Computed values

Compound & Symmetry & Case & Theory & Remark & Result \\
\hline
ordered SrGa$_{0.5}$Al$_{0.5}$ & R3m, rhombohedral & - & DFT (r2SCAN) & - & bulk modulus B$_0$ 26 GPa \\
CsNbO$_6$Te & Imma, orthorhombic & V$_{\mathrm{O}}^{0}$, O-rich & DFT (r2SCAN) & - & formation energy 2.40 eV \\
boron monoselenide(0001) surface & P6$_3$mc, hexagonal & - & HSE06, as a correction to r2SCAN+rVV10 & - & IP (HSE06) 5.10 eV; hybrid-functional (HSE06) electron affinity at the most stable facet 2.62 eV \\
AgIrO3 & Pn-3 & - & DFT (r2SCAN) & - & modulus of rigidity (G) 22 GPa; Young's modulus 61 GPa \\
PdSe & P42/m & - & r2SCAN+rVV10 & - & modulus of rigidity (G) 24 GPa; Young's modulus 66 GPa \\
Ca$_2$La$_3$Si$_3$ & P6$_3$/mcm, hexagonal & - & DFT (PBEsol) & the magnetic order is undecided & net spin moment 0.07 Bohr magnetons per atom \\
Mn2ThU7N16 & P4mm & - & DFT (r2SCAN) & - & net spin moment 0.00 Bohr magnetons per atom \\
As$_{16}$Co$_7$CuO$_{48}$ & C2/m, monoclinic & - & hybrid DFT (HSE06) & - & calculated band gap 3.07 eV \\